Simulation summary

Q: What does PBEsol give for FePt2Ni (P4/mmm, no. 123) (ε = -2.25% along [001], all other strain components zero)?
A: The lowest optical-branch frequency at the BZ center (negative for an imaginary mode) is 113.1 cm-1.

Q: What does r2SCAN give for LaPtGe3 (I4mm, no. 107) (uniaxial strain ε = +3% along [001])?
A: The lowest optical-branch frequency at the BZ center (negative for an imaginary mode) is 75.51 cm-1.

Task: estimate the r2SCAN result for NaCl-type strontium monoxide ([001], [110] shear strain component = +2.4%).
Answer: lowest optical-branch frequency at the BZ center (negative for an imaginary mode) 215.6 cm-1

Q: What does SevenNet-l3i5 (machine-learned potential) give for Co4Rh (I4/m) (-1% biaxial strain in the (001) plane)?
A: The lowest optical-branch frequency at the BZ center (negative for an imaginary mode) is 147.4 cm-1.

Task: estimate the r²SCAN+D3(BJ) result for H3SBr (R3m) (remark: doubtful: it relaxed to a cell whose proportions differ from the given one's by over 8%).
Answer: lowest optical-branch frequency at the BZ center (negative for an imaginary mode) 115.1 cm-1

Task: estimate the MACE-MPA-0 (machine-learned potential) result for Zn3Si (P6_3/mmc, no. 194).
Answer: lowest optical-branch frequency at the BZ center (negative for an imaginary mode) -29.08 cm-1

Q: What does PBEsol give for ordered Sc0.4In0.4Al0.2N (R3m, no. 160) (external pressure of 4 GPa)?
A: The lowest optical-branch frequency at the BZ center (negative for an imaginary mode) is 87.47 cm-1, the average ε∞ is 8.467, the directionally averaged long-wavelength refractive index is 2.910 and the ne − no is -0.034.

Q: What does PET-MAD-S 1.6+D3(BJ) (machine-learned potential) give for Mg2CdHg4S7 (R3m, no. 160)?
A: The lowest optical-branch frequency at the BZ center (negative for an imaginary mode) is 15.89 cm-1.

Task: estimate the r2SCAN result for TaNb3Ni2 (Amm2).
Answer: lowest optical-branch frequency at the BZ center (negative for an imaginary mode) 114.8 cm-1

Q: What does rVV10 give for HgHBr (P1, no. 1) (constrained to the HgHI lattice)?
A: The lowest optical-branch frequency at the BZ center (negative for an imaginary mode) is -28.39 cm-1.

Task: estimate the r2SCAN result for SrEuPt2Ge6 (Amm2).
Answer: lowest optical-branch frequency at the BZ center (negative for an imaginary mode) 69.75 cm-1

Task: estimate the HSE06 result for Ag2BiGaTe4 (I-4, no. 82).
Answer: lowest optical-branch frequency at the BZ center (negative for an imaginary mode) 26.17 cm-1